Compound & Space group & Case & Method & Remark & Ionization potential [eV] & measured \\
\hline
InSbSTe2 & - & two-dimensional (2D) nanosheet & HSE06 & doubtful & 6.06 & - \\
BP (boron phosphide) & - & (110)-oriented slab, about 8 Å thick & LDA & - & 5.82 & - \\
Al5P3As2 & - & (100) film, about 8 Å thick ({110} on the underlying cubic axes) & PBE & - & 5.60 & - \\
rock-salt PbTe & Fm-3m & (001) surface, 6.4 Å film & HSE06 & doubtful: the k-points may have missed a band edge, or a crossing of bands & 4.70 & PbTe (Fm-3m): ionisation energy 5 eV (photoemission threshold) \\
alpha-PbO2-type stannic oxide (100) & - & 7.2 Å film & HSE06 & - & 9.09 & SnO2 (P42/mnm): ionisation energy 7.9 eV (valence band maximum relative to vacuum) \\
Al2AsBi (11-20) & R3m, no. 160 & 8.5 Å film & r2SCAN & - & 4.89 & - \\
InCuSTe (11-20) & R3m, no. 160 & 4.2 Å film & PBEsol & - & 5.12 & - \\
SiCO4 (110) & C222_1, no. 20 & 13.5 Å film & PBE & - & 8.63 & - \\
tetragonal PWO (001) & - & 14.9 Å film & PBE & - & 7.18 & - \\
Sc2F3Br3 & - & two-dimensional (2D) nanosheet & r²SCAN+rVV10 & doubtful & 6.49 & - \\
ordered W0.5Mo0.5O3 & Amm2, no. 38 & two-dimensional (2D) nanosheet, 1 layer & rev-vdW-DF2 & doubtful & 8.88 & - \\
SnSSe & Cm, no. 8 & two-dimensional (2D) nanosheet, 1 layer & PBE+D3(BJ) & doubtful & 6.19 & - \\
beta-silicon nitride (0001) & - & 5.8 Å film & PBE+D3 & - & 6.13 & - \\
Ga2AlN3 & Fmm2, no. 42 & two-dimensional (2D) nanosheet, 2 layers & LDA & - & 5.73 & - \\
cubic sodium selenoantimonate (001) & - & 14.8 Å film & revPBE+D3(BJ) & - & 5.74 & - \\
WSSe & P-3m1, no. 164 & two-dimensional (2D) nanosheet, 1 layer & PBE+D3(BJ) & doubtful & 5.03 & - \\
PtS2 & P-3m1 & sheet, 3 layers & PBE+D3(BJ) & - & 5.41 & - \\
ScHgGaO4 & R3m & (11-20) surface, 6.7 Å film & PBE & - & 5.94 & - \\
CaSiGe (11-20) & R3m, no. 160 & 9.7 Å film & PBEsol & - & 3.29 & - \\
GeSi5 (100) & I-4m2, no. 119 & 5.8 Å film, hydrogen-capped & PBEsol & - & 4.77 & - \\
As2Se3 (arsenic selenide) & C2/m, no. 12 & two-dimensional (2D) nanosheet, 2 layers & r²SCAN+D4 & - & 5.30 & - \\
ferroelectric orthorhombic zirconium dioxide (010) & - & 10.2 Å film & HSE06@PBE & - & 8.20 & - \\
LiF & Fm-3m & (001) surface, 16.0 Å film & HSE06@PBE & - & 9.45 & LiF (Fm-3m): ionisation energy 12.3 eV (approximate; called work function, vacuum level to valence band top) \\
SnGe2Te3 (010) & Cm, no. 8 & 8.6 Å film & HSE06@PBE & - & 4.93 & - \\